* ErMoO₄Cl [C2/m], erbium vacancy: r2SCAN with HSE06 band edges (remark: further charges may be stable) number of unpaired electrons outside 4f shells in charge state +1 0.00, number of unpaired electrons outside 4f shells in charge state -1 0.00, number of unpaired electrons outside 4f shells in charge state -2 1, number of unpaired electrons outside 4f shells in charge state -3 0.00
* Na₂Ga₂GeO₆ [C2/m], samarium-for-sodium substitution: r2SCAN with HSE06 band edges (remark: further charges may be stable) number of unpaired electrons outside 4f shells in charge state +2 0.00, number of unpaired electrons outside 4f shells in charge state +1 1
* AgAl₃As₂Te₂ [P4̄m2], terbium-for-silver substitution: r2SCAN+rVV10 with HSE06 band edges (remark: further charges may be stable) number of unpaired electrons outside 4f shells in charge state +2 0.00, number of unpaired electrons outside 4f shells in charge state +1 1
* Cu2MoS4 [P-42m], Tm on Cu's site: r2SCAN+rVV10 with HSE06 band edges (remark: further charges may be stable) number of unpaired electrons outside 4f shells in charge state +2 0.00, number of unpaired electrons outside 4f shells in charge state +1 1, number of unpaired electrons outside 4f shells in charge state 0 2
* CsPrS₂ [R3̄m], praseodymium interstitial: r2SCAN+rVV10 with HSE06 band edges number of unpaired electrons outside 4f shells in charge state +3 0.00, number of unpaired electrons outside 4f shells in charge state +2 1, number of unpaired electrons outside 4f shells in charge state +1 2, number of unpaired electrons outside 4f shells in charge state 0 3
* Sr2ZnMoO6 [I4/m], Tb on Sr's site: r2SCAN with HSE06 band edges (remark: further charges may be stable) number of unpaired electrons outside 4f shells in charge state +1 0.00, number of unpaired electrons outside 4f shells in charge state 0 1
* bridgmanite (magnesium metasilicate) [Pnma], erbium-for-magnesium substitution: r2SCAN with HSE06 band edges (remark: further charges may be stable) number of unpaired electrons outside 4f shells in charge state +1 0.00, number of unpaired electrons outside 4f shells in charge state 0 1
* Al2GeO4F2 [Pnma], Sm on Al's site: r2SCAN with HSE06 band edges number of unpaired electrons outside 4f shells in charge state +1 1, number of unpaired electrons outside 4f shells in charge state 0 0.00, number of unpaired electrons outside 4f shells in charge state -2 0.00
* CsSmSiS₄ [P2₁2₁2₁], cesium-on-samarium antisite: r2SCAN+rVV10 with HSE06 band edges number of unpaired electrons outside 4f shells in charge state -1 1, number of unpaired electrons outside 4f shells in charge state -2 0.00
* RbSmMo2O8 [Pbcn], Sm vacancy: r2SCAN with HSE06 band edges (remark: further charges may be stable) number of unpaired electrons outside 4f shells in charge state +1 0.00, number of unpaired electrons outside 4f shells in charge state 0 1, number of unpaired electrons outside 4f shells in charge state -1 0.00, number of unpaired electrons outside 4f shells in charge state -2 1, number of unpaired electrons outside 4f shells in charge state -3 0.00
* Sm3Au3Bi4 [I-43d], Sm vacancy: r2SCAN+rVV10 with HSE06 band edges number of unpaired electrons outside 4f shells in charge state 0 1, number of unpaired electrons outside 4f shells in charge state -1 0.00, number of unpaired electrons outside 4f shells in charge state -3 0.00
* Cs₃ZnH₅ [I4/mcm], gadolinium-for-zinc substitution: r2SCAN with HSE06 band edges number of unpaired electrons outside 4f shells in charge state +1 0.00, number of unpaired electrons outside 4f shells in charge state 0 1